Calculated properties

DFT-PBEsol predicts that the Ga<sub>Zn</sub> defect in Zn<sub>2</sub>CuP<sub>2</sub>O<sub>8</sub> (P-1) (1 in 4) has a cell parameter a of 4.950 Å, a b-axis length of 5.192 Å, a c lattice constant of 6.444 Å, an average distance from the dopant site to its 5 nearest neighbors of 1.941 Å and a ΔV/V (per-atom volumes) of 0.948 %. r²SCAN+rVV10 predicts that PtTiZr<sub>2</sub>S<sub>8</sub> (P2/m) has a formation energy per atom of -1.39 eV per atom. DD-r²SCANH predicts that the neutral V<sub>N</sub> defect (next to 3 Al and 2 Sc) in Al<sub>2</sub>ScN<sub>3</sub> (P-6m2) (48-atom cell) (remark: doubtful) has a M<sub>tot</sub> per cell of 0.500 Bohr magnetons and a maximum site-projected spin moment of 0.035 Bohr magnetons. DFT-HSE06 predicts that the Y<sub>Sc</sub> defect in ScMgNO (P4/mmm) (1 in 8) has a calculated max. energy gap near E<sub>F</sub> of 2.003 eV and a calculated E<sub>gap</sub> (HOMO-LUMO) of 2.003 eV. WC gives PdY<sub>2</sub>Se (R-3m) (remark: doubtful: it includes the strain energy of another functional's geometry) a formation energy per atom of -1.29 eV per atom. DFT-HSE06 predicts that a neutral Ca vacancy (13-fold site) in Ca6ZnAl (C2/m) (32-atom cell) has a mean density of states in a window of roughly ±0.4 eV centred on E<sub>F</sub> of 0.672 states/eV per atom. DFT-r2SCAN gives WV<sub>2</sub> (I4/mmm) a cell parameter a of 3.053 Å and a c lattice constant of 9.076 Å. v2-sregTM gives the (100) facet of AuScY<sub>2</sub> (Imm2) (10.7 Å film) a mean density of states in a window of roughly ±0.2 eV centred on E<sub>F</sub> of 1.243 states/eV per atom.